Computed values

We ran r2SCAN+rVV10 on the (010) surface of monoclinic Ag<sub>2</sub>CdSiTeSe<sub>3</sub> (Cm, monoclinic) (remark: on (010), with the saddle 0.62 eV below the gas) and found that its dissociative adsorption barrier of gas-phase H<sub>2</sub>S with the functional used in this calculation is 0.00 eV.